Computed values

compound & theory & remark & 298 K reaction entropy at 1 bar [J/(mol K)] & zero-point vibrational energy contribution to the heat of reaction [kJ mol⁻¹] \\
\hline
gas-phase insertion reaction of SiHCl with RhCl3 giving Rh(SiHCl2)Cl2 & ωB97X-D3(BJ) & a ground state's spin is unsure & -169.9 & 12.0 \\
insertion NbF$_5$(g) + SiHCl(g) → Nb(SiHClF)F$_4$(g) & ωB97X-D3(BJ) & - & -149.6 & 10.7 \\